Calculated properties

Crystal & Method & Remark & Result \\
\hline
interstitial O in amorphous In-Zn oxide (In:Zn = 2:1) & DD-PBE0 & a learned potential made the glass; not checked against measurements, and a related check on crystals missed & site-to-site standard deviation of the 0/-2 thermodynamic transition level 0.18 eV \\
a-InGaZnO (In:Ga:Zn = 1:4:1) with one O atom replaced by Cl & DD-PBE0 & a learned potential made the glass; not checked against measurements; some of its traps are shallow in r2SCAN, and may ionise in a larger cell & site-to-site standard deviation of the +1/-1 thermodynamic transition level 0.29 eV \\
H-occupied O vacancy in amorphous In-Sn oxide with In:Sn = 9:1 & DD-PBE0 & a learned potential made the glass; not checked against measurements; some of its traps are shallow in r2SCAN, and may ionise in a larger cell; leaves out sites that trap nothing; at some sites another trap is over 1 eV lower & site-to-site standard deviation of the +1/-1 thermodynamic transition level 0.46 eV; standard deviation over sites of the transition level ε(+1/-1), including any exothermic hop at each charge 0.51 eV \\
H_i in a-SnO$_{2}$ & HSE06 (relaxed in HSE06) & a learned potential made the glass; not checked against measurements; the RPA puts such levels lower in energy; some of its traps are shallow in r2SCAN, and may ionise in a larger cell & site-to-site standard deviation of the +1/-1 thermodynamic transition level 0.25 eV; standard deviation over sites of the transition level ε(+1/-1), including any exothermic hop at each charge 0.28 eV \\
interstitial H in amorphous In-Si oxide (In:Si = 5:1) & HISS & a learned potential made the glass; not checked against measurements & standard deviation across defect sites of the +1/-1 thermodynamic transition level (non-hydride configurations excluded at charge -1) 0.17 eV \\
V_O in amorphous Sn-Zn-O (Sn:Zn = 2:1 at. ratio) & HSE06 (relaxed in HSE06) & a learned potential made the glass; not checked against measurements; the RPA puts such levels lower in energy; some of its traps are shallow in r2SCAN, and may ionise in a larger cell & site-to-site standard deviation of the +2/0 thermodynamic transition level 0.45 eV; standard deviation over sites of the transition level ε(+2/0), including any exothermic hop at each charge 0.45 eV; site-to-site spread (SD) of the +2/0 CTL, both charge states held at one site 0.25 eV \\
oxygen vacancy in amorphous indium–gallium–tin oxide (In:Ga:Sn atomic ratio 1:1:1) & HSE06 (relaxed in HSE06) & a learned potential made the glass; not checked against measurements; the RPA puts such levels lower in energy; some of its traps are shallow in r2SCAN, and may ionise in a larger cell & site-to-site standard deviation of the +2/0 thermodynamic transition level 0.45 eV; standard deviation over sites of the transition level ε(+2/0), including any exothermic hop at each charge 0.44 eV; site-to-site spread (SD) of the +2/0 CTL, both charge states held at one site 0.35 eV \\
an O vacancy holding one H in amorphous In-Ga-Sn oxide (In:Ga:Sn = 4:1:1) & DFT (r2SCAN) & a learned potential made the glass; not checked against measurements; the RPA puts such levels lower in energy; some of its traps are shallow in r2SCAN, and may ionise in a larger cell; leaves out sites that trap nothing; at some sites another trap is over 1 eV lower & site-to-site standard deviation of the +1/-1 thermodynamic transition level 0.27 eV; standard deviation over sites of the transition level ε(+1/-1), including any exothermic hop at each charge 0.37 eV \\
Cl-doped amorphous In-Ga-O (one Cl_O, In:Ga = 1:5) & DD-PBE0 & a learned potential made the glass; not checked against measurements; some of its traps are shallow in r2SCAN, and may ionise in a larger cell & site-to-site standard deviation of the +1/-1 thermodynamic transition level 0.34 eV \\
F-doped amorphous In-Zn-O (one F_O, In:Zn = 1:5) & HISS & a learned potential made the glass; not checked against measurements; some of its traps are shallow in r2SCAN, and may ionise in a larger cell & site-to-site standard deviation of the +1/-1 thermodynamic transition level 0.38 eV \\
V_O in amorphous In-Ta-O (In:Ta = 5:1 at. ratio) & DD-PBE0 & a learned potential made the glass; not checked against measurements; single trapped electrons weren't searched, and may be lower in hybrids; at some sites another trap is over 1 eV lower & site-to-site spread (SD) of the +2/0 CTL, both charge states held at one site 0.36 eV \\
V_O in amorphous In-Nb-O (In:Nb = 5:1 at. ratio) & hybrid DFT (HSE06) & a learned potential made the glass; not checked against measurements; the RPA puts such levels lower in energy; single trapped electrons weren't searched, and may be lower in hybrids; some of its traps are shallow in r2SCAN, and may ionise in a larger cell; at some sites another trap is over 1 eV lower & site-to-site standard deviation of the +2/0 thermodynamic transition level 0.44 eV; standard deviation over sites of the transition level ε(+2/0), including any exothermic hop at each charge 0.51 eV \\